{"formula": "SrTlO6Br", "sg": "P312", "xc": "LDA", "remark": "doubtful", "orientationally averaged effective hole mass (harmonic average) [m_e]": 5.400}
{"formula": "Hf3PtS8", "sg": "P-3m1", "xc": "rev-vdW-DF2", "orientationally averaged effective hole mass (harmonic average) [m_e]": 0.959}
{"formula": "LiPbBr3", "sg": "Pm-3m", "xc": "WC", "orientationally averaged effective hole mass (harmonic average) [m_e]": 0.124}
{"formula": "chalcopyrite magnesium silicon phosphide", "sg": "I-42d", "case": "+1% axial strain along [100] at fixed cross-section", "xc": "PBEsol", "orientationally averaged effective hole mass (harmonic average) [m_e]": 0.337, "median ħω of optical transitions [eV]": 4.349, "strain energy per atom [meV per atom]": 0.764, "axial stress under uniaxial loading (tensile positive) [GPa]": 1.226}
{"formula": "SiO2", "sg": "Cc", "case": "+3% shear strain between [010] and [001]", "xc": "GLLB-SC", "remark": "doubtful", "orientationally averaged effective hole mass (harmonic average) [m_e]": 2.565}
{"formula": "NbIrSi", "sg": "F-43m", "xc": "WC", "remark": "doubtful", "orientationally averaged effective hole mass (harmonic average) [m_e]": 0.379}
{"formula": "CsLaTi2O6", "sg": "P4/mmm", "xc": "PBEsol", "remark": "doubtful", "orientationally averaged effective hole mass (harmonic average) [m_e]": 1.699}
{"formula": "C16H6Cl2N4", "sg": "P21/c", "xc": "r²SCAN", "remark": "doubtful", "orientationally averaged effective hole mass (harmonic average) [m_e]": 3.147}
{"formula": "KNiO6I", "sg": "P312", "case": "+2.4% axial strain along [0001] at fixed cross-section", "xc": "LDA", "remark": "doubtful", "orientationally averaged effective hole mass (harmonic average) [m_e]": 4.176}
{"formula": "GeFBr", "sg": "P21/m", "xc": "rVV10", "orientationally averaged effective hole mass (harmonic average) [m_e]": 0.578}
{"formula": "Mg2CdZn2Se5", "sg": "I-4m2", "xc": "optB88-vdW", "orientationally averaged effective hole mass (harmonic average) [m_e]": 0.385}
{"formula": "CaNbVO6", "sg": "Cm", "case": "+3% shear strain between [010] and [100]", "xc": "r²SCAN", "remark": "doubtful", "orientationally averaged effective hole mass (harmonic average) [m_e]": 3.760}
{"formula": "HgAl2O4", "sg": "P-42m", "xc": "PBEsol", "remark": "doubtful", "orientationally averaged effective hole mass (harmonic average) [m_e]": 3.698}
{"formula": "C12H8AgN5O3", "sg": "C2", "case": "at 1.5 GPa", "xc": "r2SCAN+D3(BJ)", "remark": "doubtful", "orientationally averaged effective hole mass (harmonic average) [m_e]": 3.971}
{"formula": "InAl4As4Sb", "sg": "R3m", "case": "(0001) plane strained biaxially by +1%", "xc": "PBEsol", "orientationally averaged effective hole mass (harmonic average) [m_e]": 0.206, "strain energy per atom [meV per atom]": 2.063, "average of the two in-plane principal stresses (tension taken as positive) [GPa]": 1.312}
{"formula": "Cu2AgInTiSe4", "sg": "P-42m", "xc": "PBEsol", "orientationally averaged effective hole mass (harmonic average) [m_e]": 1.280}
{"formula": "Sc2Se3", "sg": "Fddd", "case": "+3% uniaxial strain along [001], other dimensions held", "xc": "PBEsol", "orientationally averaged effective hole mass (harmonic average) [m_e]": 0.315, "strain energy per atom [meV per atom]": 6.079, "axial stress under uniaxial loading (tensile positive) [GPa]": 2.899}
{"formula": "Sc2Si4O11", "sg": "P-1", "xc": "LDA", "remark": "doubtful", "orientationally averaged effective hole mass (harmonic average) [m_e]": 5.990}
{"formula": "InGaAl6P8", "sg": "Cm", "xc": "PBEsol", "orientationally averaged effective hole mass (harmonic average) [m_e]": 0.366}
{"formula": "Ca2SnTe3", "sg": "P-3m1", "xc": "MVS", "orientationally averaged effective hole mass (harmonic average) [m_e]": 0.386}
{"formula": "NaAg2AlBr6", "sg": "Fm-3m", "xc": "r²SCAN", "remark": "doubtful", "orientationally averaged effective hole mass (harmonic average) [m_e]": 1.176}
{"formula": "C2H6Zn", "sg": "P21/c", "xc": "SCAN+rVV10", "remark": "doubtful", "orientationally averaged effective hole mass (harmonic average) [m_e]": 2.462}
{"formula": "Cu4I3Cl", "sg": "P-43m", "case": "(001) plane strained biaxially by -1%", "xc": "optB88-vdW", "orientationally averaged effective hole mass (harmonic average) [m_e]": 0.511}
{"formula": "BaSnV2O8", "sg": "P-3m1", "xc": "TASK", "remark": "doubtful", "orientationally averaged effective hole mass (harmonic average) [m_e]": 2.109}